DFT results

r2SCAN+rVV10 gives a gain peak (mostly the N-H stretch of weakly hydrogen-bonded NH bonded to two Si) in the infrared difference spectrum (after less before, reacting groups only, field normal to the surface, 20 cm-1 line width) of the step N-H* + SiHCl3 → N-SiHCl2* + HCl on β-Si3N4(0001) with 6.0 NH2 and 6.0 NH per nm² (1.5 nm² cell) (remark: such values missed their lab check in r2SCAN+rVV10; the product may have lower forms) a wave number (harmonic) of 3477 cm^-1.
rev-vdW-DF2 gives the band of the Si-H stretch of SiH bonded to Ge and two Si (one mode per cell) at the reacting site after the step PH3(g) → PH2* + H* (at two bonded surface atoms (bare Ge and bare Ge)) on (110)-oriented silicon with hydrogen surface termination outside the reaction site (A$_{cell}$ = 1.3 nm²) (remark: the product may have lower forms) a wave number (harmonic) of 2071 cm^-1.
r2SCAN+rVV10 predicts that the band of the N-H stretch of NH bonded to two Hf and Mo (one mode per cell) at the reacting site after the step N-H* + MoO2Cl2 → N-MoO2Cl* + HCl on aminated monoclinic HfO$_{2}$(001) covered with bridging NH$_{2}$ (3.8 per nm²) and bridging OH (3.8 per nm²) (A$_{cell}$ = 1.1 nm²) (remark: such values missed their lab check in r2SCAN+rVV10; the product may have lower forms) has a wave number (harmonic) of 3478 cm^-1, a fundamental frequency in the Morse oscillator model of 3319 cm^-1 and a harmonic wavenumber after deuteration (H → D) of 2542 cm^-1.
r2SCAN+rVV10 predicts that the band of the wag of CH2 bonded to C and N (mixed with the umbrella of CH3 bonded to C; 2 modes per cell) at the reacting site before the step O-H* + (O)2Hf(NEtMe)2* → (O)3Hf(NEtMe)* + HNEtMe (earlier: Hf(NEtMe)4 binds at O-H and loses NEtMe as HNEtMe, then the grafted group loses NEtMe as HNEtMe to another O-H) on amorphous SiO$_{2}$ with a surface OH density of 4.1 nm⁻² (A$_{cell}$ = 1.5 nm²) (remark: such values missed their lab check in r2SCAN+rVV10; one small patch, and a learned potential made the glass) has an intensity-weighted mean harmonic frequency of 1381 cm^-1.
rev-vdW-DF2 predicts that the band of the Ga-O stretch of O bonded to Ga and Si (one mode per cell) at the reacting site after the step O-Si(SiCl3)Cl2* + H2O → O-Si(SiCl3)Cl(OH)* + HCl (earlier: Si2Cl6 binds at O-H and loses Cl as HCl; SiCl3 = trichlorosilyl) on amorphous InGaZnO$_{4}$ with a surface OH density of 6.9 nm⁻² (A$_{cell}$ = 1.2 nm²) (remark: such values missed their lab check in r2SCAN+rVV10; one small patch, and a learned potential made the glass; the product may have lower forms) has a wave number (harmonic) of 552 cm^-1.
r2SCAN meta-GGA gives the phosphorus-carbon pair (P$_\text{In}$–C$_\text{P}$) in InP (charge +1, C3v symmetry, local vibrational mode: the 4th highest of 8 found about its light atoms, mostly of atoms other than the defect's P and C, in a phonon gap) (remark: its lab check passed, but had no case like this; further local modes may be missing) a wave number within the harmonic approximation of 284 cm^-1.
r2SCAN+rVV10 predicts that a gain peak (mostly the Si-H stretch of SiH bonded to three Mo) in the infrared difference spectrum (after less before, reacting groups only, field normal to the surface, 20 cm-1 line width) of the step SiH4 → SiH3* + H* on adsorbate-free Mo(110) (A$_{cell}$ = 1.1 nm²) (remark: such values missed their lab check in r2SCAN+rVV10; the product may have lower forms) has a wave number (harmonic) of 2198 cm^-1.
PBEsol at r2SCAN's lattice gives the yttrium-nitrogen pair (Y$_\text{Zr}$–N$_\text{O}$) in baddeleyite (ZrO$_{2}$) (charge +1, at a 3-fold site of O, C1 symmetry, local vibrational mode: the only one, mainly a stretch of O-N) (remark: its lab check passed, but had no case like this) a wave number within the harmonic approximation of 1005 cm^-1.